Calculated properties

Q: What does r2SCAN+SOC give for a neutral Zn interstitial in Ca3Au4Zn2In2 (P-3m1) (33-atom cell)?
A: The density of states within about 0.4 eV of the Fermi level is 0.426 states/eV per atom.

Q: What does r2SCAN give for a (11-20) slab of InNi₂PdSb (P3m1, No. 156) (8.4 Å thick layer)?
A: The density of states within about 0.2 eV of the Fermi level is 0.575 states/eV per atom.

Task: estimate the BEEF-vdW result for a neutral Ni-on-Ag antisite (Ni_{Ag}) in AgNiS₄ (P2/c, No. 13) (24-atom simulation cell).
Answer: density of states within about 0.4 eV of the Fermi level 0.503 states/eV per atom

Task: estimate the r2SCAN result for a neutral Sb-on-S antisite (3-fold site) in a sheet of Sb2S3 (30-atom cell) (remark: doubtful).
Answer: work function 5.2 eV

Q: What does LDA give for AlCr (Imma, No. 74)?
A: The density of states within about 0.4 eV of the Fermi level is 0.762 states/eV per atom.

Q: What does HISS give for a (0 0 1) slab of BeP₂ (C2/c, No. 15) (7.5 Å thick layer)?
A: The ionization potential is 4.9 eV.

Task: estimate the SevenNet-l3i5 (machine-learned potential) result for the (100) surface of MgAg2GeTe4 (I-42m) (6.3 Å film).
Answer: surface energy 0.2 J/m²

Q: What does HSE12 give for CFe₂MnSc (P4/mmm, No. 123)?
A: The density of states within about 0.4 eV of the Fermi level is 0.291 states/eV per atom, the spin polarisation near the Fermi level is -34.29 % and the largest spin moment on one atom is 3.297 μB.